First-principles data

At the r2SCAN+rVV10//rev-vdW-DF2 level, the reaction CHCHCHCHCHO* → CHCCHCHCHO* + H* on Mo(110) (remark: the same calculation in rev-vdW-DF2 missed its lab check) shows an activation barrier relative to the adsorbed reactant of 0.36 eV.
According to ωB97M-V//ωB97X-D3(BJ), the gas-phase dissociation c-C3F6⁺ (rearranged) → C3F5 (SMILES F[C]1C(F)(F)C1(F)F) + F⁺ (parent molecule: hexafluorocyclopropane) (remark: not checked against measurements) has a ΔE_diss(0 K) of 12.39 eV.
According to DFT (LDA), polar orthorhombic (Pca21) HfO2 with Si on 6.25% of the cation sites ((001)-oriented film, ε = -2% (biaxial), one Hf30Si2O64 special quasirandom structure, monodomain, x1 along the long cell axis, x3 along P referenced to fluorite) (remark: not checked against measurements) has an effective piezoelectric coefficient d33,f of a clamped film along the film normal of -2.25 pm/V.
According to r2SCAN on r2SCAN+rVV10 geometries, an isolated HfO2(101) slab of 6 cation layers cleaved from the bulk polar orthorhombic Pmn21 phase (indexed on a 3.4 × 5.1 × 3.8 Å cell, with 1 × (OH⁻ added on the positive face and H⁺ added on the negative face) per 26 Å² cell, faces named by its polarization as cut) (remark: not checked against measurements) has a bulk energy difference ΔE, parent phase minus monoclinic (P21/c) phase of 125.0 meV per cation.
At the scalar-relativistic r2SCAN level, an isolated P⁰–Bi⁰ atom pair (bismuth projectile, phosphorus target at rest, energies in the laboratory system, classical scattering by the repulsive branch of the lowest state identified) (remark: not checked against measurements) shows a nuclear stopping power per unit atomic number density at 775 eV of 787 eV Å², a nuclear stopping power per unit atomic number density at 2324 eV of 1440 eV Å², a nuclear stopping power per unit atomic number density at 7747 eV of 2550 eV Å² and a nuclear stopping power per unit atomic number density at 23241 eV of 3840 eV Å².
At the BEEF-vdW on rescaled rev-vdW-DF2 geometries level, I in place of one Ti atom 4.2 Å below the Al-terminated γ-TiAl(110) surface (indices of the four-atom cell) (remark: the same calculation in rev-vdW-DF2 missed its lab check on pure metals) shows an E_sub (I from HI(g) − ½H2(g), Ti to Ti(s)) of 3.11 eV.
According to scalar-relativistic LDA, an isolated B⁰–Ta⁰ atom pair (pair energy minus the sum of the isolated-atom energies, lowest state found) (remark: not checked against measurements) has an interatomic potential energy U(r) at r = 0.15 Å of 10703.5 eV, an interatomic potential energy U(r) at r = 0.2 Å of 5890.4 eV, an interatomic potential energy U(r) at r = 0.25 Å of 3572.1 eV, an interatomic potential energy U(r) at r = 0.3 Å of 2324.5 eV, an interatomic potential energy U(r) at r = 0.35 Å of 1575.2 eV and an interatomic potential energy U(r) at r = 0.4 Å of 1093.8 eV.
At the DFT-HSE06 level, Ir at an interstitial site (Ir_i) in alpha-quartz silica (spin state with total moment 0 μB for defect charge -1 and 1 μB for defect charge -2, metastable form of the defect at charge -2) (remark: such energies were too low in their lab check) shows a vertical photoionisation energy for electron release from charge state -2 of 1.67 eV and a vertical optical emission energy, defect to valence band, charge -2 before capture of 6.16 eV.
According to DFT-HSE06, Zn on the Ga site (ZnGa) in monoclinic IGZO (InGaZnO4) [P2/m] (Ga and Zn ordered in rows, charge 0, spin 1/2, about Cs symmetry, nucleus: O with 1 Ga at 1.94 Å and 3 In at 2.21 to 2.25 Å, 2.73 Å from the atom with the most spin) has a ¹⁷O A-tensor eigenvalue of smallest magnitude of 3.76 MHz, a ¹⁷O principal hyperfine coupling constant (middle by magnitude) of 3.84 MHz, a ¹⁷O A-tensor eigenvalue of largest magnitude of -12.0 MHz and a core-polarisation term of the isotropic ¹⁷O HFCC of 4.25 MHz.
At the PBEsol on r2SCAN+rVV10 geometries level, a slab model of the tetragonal ZrO2 (110) surface (P42/nmc, free-standing, 2 cation layers) (Miller indices referred to a 3.6 × 3.6 × 5.2 Å cell, 2 H2O adsorbed per 26 Å² surface cell on each side) (remark: not checked against measurements; sensitive to the arrangement of H) shows an absolute difference in E_vac between the top and bottom surfaces of 0.01 eV.
At the DFT-PBEsol level, the Al adatom on Al/Y-terminated C15 Al2Y(110) (ideal bulk truncation, energetically most favorable termination) (remark: the same calculation in r2SCAN missed its lab check on pure metals' adatoms; this ideal face wouldn't be stable in equilibrium) shows a barrier height for migration along the [-110] direction of 1.53 eV.
According to r2SCAN+rVV10, the etch step (*Si)2(*SiBr)SiBr + HF(g) → (*Si)2(*SiBr)SiF + HBr(g) (HF replacing Br) on Br-terminated Si(100)-(2×1) (one Br per dimer atom) (1.18 nm² slab model) (remark: this method missed its lab check on barriers) has an activation energy Ea with respect to the adsorbed reactant state of 1.15 eV, a transition-state energy relative to the separated reactants of 0.90 eV, an Ea,rev (from adsorbed products) of 1.28 eV and an overall reaction barrier, taken as the greatest climb from any state to a later one on the energy profile including desorption of 1.15 eV.